Simulation summary

[r2SCAN+rVV10] RuCoNi (C2/m): density of states within about 0.2 eV of the Fermi level = 1.206 states/eV per atom, spin polarisation near the Fermi level = -13.37 %, largest spin moment on one atom = 1.970 μB
[MS0] Zr2Pt2GaBi (I-42d), (110) surface, 8.9 Å film: work function = 3.93 eV
[HSE03] Pd3Te (I-4): density of states within about 0.4 eV of the Fermi level = 0.317 states/eV per atom
[r2SCAN meta-GGA] Mg3Y3Au2Al (P-62m), neutral aluminum-on-gold antisite defect, 27-atom cell, μi = μi(pure element): formation energy = 1.19 eV
[DFT (PBEsol)] Pd3In (Pm-3m), beryllium substitutional on indium, on 1 of 8 sublattice sites: substitution energy = 1.46 eV
[r2SCAN+rVV10] Pd2NiAu (R-3m), (11-20) surface plane, thickness t = 6.9 Å: work function = 4.83 eV
[PET-MAD-S 1.6 (machine-learned potential)] Ti3AuAl2 (Cmmm) (remark: without LO-TO splitting): highest zone-center phonon frequency = 338 cm⁻¹
[vdW-DF-cx] YPdZn4 (F-43m), Zr substituting for Y, 1 in 4: density of states within about 0.4 eV of the Fermi level = 0.534 states/eV per atom
[BEEF-vdW] ZrNbRu2 (P4/mmm): density of states within about 0.4 eV of the Fermi level = 0.999 states/eV per atom
[PBEsol+D3(BJ)] Hg5ZnS3Se3 (P3m1), antimony substitutional on sulfur (site 3 of 3), on 1 of 9 sublattice sites (remark: doubtful: it includes the strain energy of another functional's geometry): substitution energy = 2.01 eV
[DFT (PBEsol)] Mg4Pt2InAl (P-6m2), (11-20) surface plane, thickness t = 9.0 Å: surface energy = 1.09 J/m²
[r2SCAN meta-GGA] Fe7NiB4 (Amm2): density of states within about 0.4 eV of the Fermi level = 0.467 states/eV per atom, spin polarisation near the Fermi level = -46.39 %, largest spin moment on one atom = 2.658 μB
[PET-OMat-S (machine-learned potential)] MnGaSn (I4/mmm): lowest optical phonon at the zone centre (negative if imaginary) = 73.98 cm⁻¹
[MGGAC] Rb2TiCl4Br2 (I4/mmm), (101) surface plane, thickness t = 11.7 Å: calculated band gap = 2.49 eV
[MS-B86bl] HfTaSe2Te2 (C2/m), 2D slab, 1 layer thick (remark: doubtful): work function = 4.62 eV
[rev-vdW-DF2] SrSi2-type barium disilicide, neutral nitrogen at an interstitial site, 24-atom simulation cell, Si-rich chemical potentials (remark: doubtful: it includes the strain energy of another functional's geometry): formation energy = -0.96 eV
[DFT-LDA] Sr2Ag3ZnAl4 (C222): density of states within about 0.4 eV of the Fermi level = 0.470 states/eV per atom
[SevenNet-l3i5 (machine-learned potential)] Pr2Ni2ON3 (Fmmm) (remark: doubtful: it relaxed to a cell whose proportions differ from the given one's by over 8%): shear modulus (Hill average) = 66.04 GPa, Young's modulus (Hill average) = 168.3 GPa, highest zone-centre vibration of the computed cell = 577.9 cm⁻¹, Poisson's ratio (Hill average) = 0.274, longitudinal speed of sound in a polycrystal = 5.444 km/s, transverse speed of sound in a polycrystal = 3.036 km/s
[DFT (PBEsol)] La5SnTe4 (I4/m), yttrium substitutional on lanthanum (next to 1 Sn and 5 Te), on 1 of 15 sublattice sites: substitution energy = 0.38 eV
[HSE06 hybrid DFT] hafnium oxide (HfO2) (C2/m), (100) surface plane, thickness t = 7.7 Å: ionization potential = 8.06 eV
[HSE06 hybrid DFT] CaMg14Hf (P-6m2): density of states within about 0.4 eV of the Fermi level = 0.460 states/eV per atom
[HSEsol] TaVPt2 (C2/m): density of states within about 0.4 eV of the Fermi level = 0.569 states/eV per atom, energy of mixing from VPt and TaPt in the Pmma structure = -28.23 meV/atom
[MVS] AgHgF6 (P-1): density of states within about 0.4 eV of the Fermi level = 0.256 states/eV per atom
[DFT (PBEsol)] TaW6Al (P4/mmm), neutral tungsten-on-tantalum antisite defect, 32-atom cell, μi = μi(pure element): formation energy = 0.11 eV
[r2SCAN meta-GGA] Y4ZnGa3 (Imm2): volume = 23.9 Å³ per atom
[HSE06 hybrid DFT] Ir2NiGe4, (001) thin film, about 11 Å thick, orientation given in the ordered crystal's axes, with cobalt in place of the outermost iridium: work function = 4.67 eV
[r2SCAN meta-GGA] NbPt8 (I4/mmm), neutral platinum vacancy (next to 1 Nb and 11 Pt), 27-atom supercell: density of states within about 0.4 eV of the Fermi level = 0.748 states/eV per atom
[HSE06 hybrid DFT] ThNF (R-3m): formation energy = -2.99 eV per atom
[r2SCAN meta-GGA] Mn4Ir7Ge6 (Im-3m), silver substitutional on iridium (6-fold site), on 1 of 14 sublattice sites (remark: not the ground state): lattice constant a = 8.076 Å, mean distance from the doped site to its 6 nearest neighbours = 2.556 Å, change in volume per atom = 1.463 %
[vdW-DF-C09] ScZnCrO4 (Imma), neutral zinc-on-chromium antisite defect, 28-atom supercell (remark: doubtful: the moment doesn't fit the electron count, so bands are partly filled on this k-mesh): net spin moment of the cell = 2.472 μB, largest spin moment on one atom = 2.600 μB
[DFT (PBEsol)] WNiSi (Pnma), (001) surface plane, thickness t = 10.4 Å: density of states within about 0.2 eV of the Fermi level = 0.602 states/eV per atom
[r2SCAN meta-GGA] Ta3Ir2PdGaAl2 (Amm2): formation energy = -0.61 eV per atom